[r²SCAN] CaSn2Bi2 [R-3m], -3% biaxial strain in the (10-10) plane: density of states within about 0.2 eV of the Fermi level = 0.073 states/eV per atom, energy relative to the unstrained cell = 13.11 meV/atom, mean in-plane stress, positive in tension = -2.239 GPa
[HSE06] Cu2RhCo4Ni [P4/mmm], on the lattice of Ir2RhCo4Ni: density of states within about 0.2 eV of the Fermi level = 0.338 states/eV per atom, spin polarisation near the Fermi level = -33.29 %, largest spin moment on one atom = 2.190 μB
[LDA] tetragonal Ag5ScAs [P4/mmm, no. 123], +2% (001) biaxial strain, out-of-plane dimension fixed: density of states within about 0.2 eV of the Fermi level = 0.555 states/eV per atom, energy relative to the unstrained cell = 9.203 meV/atom, mean in-plane stress, positive in tension = 3.872 GPa
[r2SCAN-L] tetragonal Sc5PSe4 [I4/m, no. 87], uniaxial [100] strain of -1.6%: density of states within about 0.2 eV of the Fermi level = 0.509 states/eV per atom
[WC] tetragonal Cu2VZrGe4 [P4mm, no. 99]: density of states within about 0.2 eV of the Fermi level = 0.285 states/eV per atom
[r2SCAN+SOC] tetragonal CuRuTi [I4mm, no. 107]: density of states within about 0.2 eV of the Fermi level = 0.852 states/eV per atom
[r²SCAN] hexagonal AlCo2 [P6_3/mmc, no. 194]: density of states within about 0.2 eV of the Fermi level = 0.985 states/eV per atom, spin polarisation near the Fermi level = -65.98 %, largest spin moment on one atom = 1.802 μB
[GGA-PBEsol] Cu4In2SnSb [Pm]: density of states within about 0.2 eV of the Fermi level = 0.339 states/eV per atom
[GGA-PBEsol] tetragonal Cu4P2BrCl [I-4, no. 82]: density of states within about 0.2 eV of the Fermi level = 0.405 states/eV per atom
[r²SCAN] tetragonal Al3Ru2Nb [P4/mmm, no. 123], sheared by +1.12% between the [001] and [100] axes: density of states within about 0.2 eV of the Fermi level = 0.666 states/eV per atom, energy relative to the unstrained cell = 0.697 meV/atom, shear stress = 1.394 GPa
[r²SCAN] tetragonal CoRu3V4 [P4/mmm, no. 123]: density of states within about 0.2 eV of the Fermi level = 0.897 states/eV per atom, spin polarisation near the Fermi level = 63.12 %, largest spin moment on one atom = 1.388 μB
[GGA-PBEsol] V2Fe2Co3 [R3m]: density of states within about 0.2 eV of the Fermi level = 1.262 states/eV per atom, spin polarisation near the Fermi level = -25.44 %, largest spin moment on one atom = 2.385 μB
[HSE06] Cr6AlP [Pm-3]: density of states within about 0.2 eV of the Fermi level = 0.474 states/eV per atom, shear modulus (Hill average) = 161.3 GPa, Young's modulus (Hill average) = 403.9 GPa, elastic constant C11 = 530.9 GPa, elastic constant C12 = 142.2 GPa, elastic constant C44 = 142.3 GPa
[LDA] NbReSTe3 [P3m1]: density of states within about 0.2 eV of the Fermi level = 0.986 states/eV per atom
[GGA-PBEsol] trigonal Rh3Mn2Ge [P-3m1, no. 164], under 9 GPa pressure: density of states within about 0.2 eV of the Fermi level = 0.323 states/eV per atom, spin polarisation near the Fermi level = 45.79 %, largest spin moment on one atom = 3.561 μB, magnetocrystalline anisotropy (positive for an easy axis) = 0.022 meV/atom, magnetocrystalline anisotropy per volume (positive for an easy axis) = 0.278 MJ/m³, orbital moment of the most magnetic element = 0.022 μB
[r²SCAN] SbAl4PAs4 [Imm2], at 6 GPa: density of states within about 0.2 eV of the Fermi level = 0.271 states/eV per atom